First-principles data

1. F-loss channel forming ZnH⁻ in DEA to gaseous ZnHF: B2GP-PLYP-D3(BJ)//ωB97X-D3(BJ) (remark: not checked against measurements) thermochemical threshold energy at 0 K 4.74 eV
2. dissociative ionization of gas-phase CF3CH=CHF by electron impact to give F⁺ + CF3CHCH + 2e⁻, parent molecule: (E)-1,3,3,3-tetrafluoropropene: PBE0-D3(BJ)//ωB97X-D3(BJ) thermochemical threshold energy at 0 K 22.70 eV
3. gas-phase dissociative electron attachment e⁻ + B(iPr)Cl2 → BCl2 + iPr⁻: ωB97M-V//ωB97X-D3(BJ) (remark: not checked against measurements) thermochemical threshold energy at 0 K 4.58 eV
4. gas-phase dissociative electron attachment e⁻ + GaMe2(OtBu) → GaMe(OtBu)⁻ + CH3: r2SCAN-D4//ωB97X-D3(BJ) (remark: not checked against measurements) thermochemical threshold energy at 0 K 1.54 eV